Computed values

Within PET-OMat-S (machine-learned potential), a (101)-oriented surface of Ni$_{2}$Si$_{3}$Ti (I4/mmm, #139) (thickness t = 11.0 Å) is found to have a surface energy σ of 1.81 J/m2. A (100)-oriented surface of BaBi$_{2}$Zn$_{2}$ (I4/mmm, #139) (thickness t = 7.5 Å) was studied in SOGGA (remark: doubtful: it includes the strain energy of another functional's geometry), where its surface energy σ equals 0.52 J/m2. Within DFT (r2SCAN), a (100)-oriented surface of Si$_{4}$W$_{3}$ (I4/mmm, #139) (thickness t = 4.8 Å) is found to have a surface energy σ of 2.95 J/m2. Within hybrid DFT (HSE06), a (010)-oriented surface of SZn$_{2}$Zr$_{4}$ (C2/m, #12) (thickness t = 9.4 Å) (remark: doubtful: it includes the strain energy of another functional's geometry) is found to have a surface energy σ of 1.76 J/m2. Within DFT-PBEsol, a (11$\bar{2}$0)-oriented surface of Co$_{2}$Fe$_{3}$Ni (P3m1, #156) (thickness t = 4.9 Å) (remark: not the ground state) is found to have a surface energy σ of 2.76 J/m2. Within DFT-PBEsol, a (10$\bar{1}$0)-oriented surface of Cd$_{3}$MgS$_{6}$Zn$_{2}$ (P31m, #157) (thickness t = 12.0 Å) is found to have a surface energy σ of 0.39 J/m2. The (010) surface of AgZnGaS3 (Cm) (3.8 Å film) was studied in r²SCAN+D3(BJ) (remark: doubtful: it includes the strain energy of another functional's geometry), where its surface energy σ equals 0.49 J/m2. Within DFT (r2SCAN), a (010)-oriented surface of AgInSe$_{3}$Zn (Cm, #8) (thickness t = 4.1 Å) is found to have a surface energy σ of 0.30 J/m2. A (001)-oriented surface of Rh (thickness t = 9.4 Å) was studied in MEAM (force field), where its surface energy σ equals 2.91 J/m2. Within DFT (r2SCAN), a (100)-oriented surface of CsCuF$_{3}$ (P4/mbm, #127) (thickness t = 12.9 Å) (remark: doubtful) is found to have a surface energy σ of 0.30 J/m2. A (110)-oriented surface of Ba$_{2}$Ir$_{3}$O$_{8}$ (C2/m, #12) (thickness t = 16.7 Å) was studied in DFT (r2SCAN), where its surface energy σ equals 0.81 J/m2. A (110)-oriented surface of L10 PtV (thickness t = 13.2 Å) was studied in DFT-PBEsol, where its surface energy σ equals 2.99 J/m2. A (10$\bar{1}$1)-oriented surface of CuIn$_{4}$Pt$_{2}$ (R$\bar{3}$m, #166) (thickness t = 3.7 Å) was studied in r²SCAN+SOC (remark: doubtful: it includes the strain energy of another functional's geometry), where its surface energy σ equals 0.81 J/m2. Within HSE12s, a (010)-oriented surface of Au$_{3}$Pd$_{2}$Sn$_{2}$ (C2/m, #12) (thickness t = 5.2 Å) (remark: doubtful: it includes the strain energy of another functional's geometry) is found to have a surface energy σ of 0.95 J/m2. A (110)-oriented surface of AcClS (F$\bar{4}$3m, #216) (thickness t = 17.2 Å) was studied in DFT (r2SCAN), where its surface energy σ equals 0.51 J/m2. A (100)-oriented surface of CdCl$_{2}$F$_{2}$Rb$_{2}$ (I4/mmm, #139) (thickness t = 9.1 Å) was studied in DFT (LDA) (remark: doubtful: it includes the strain energy of another functional's geometry), where its surface energy σ equals 0.41 J/m2.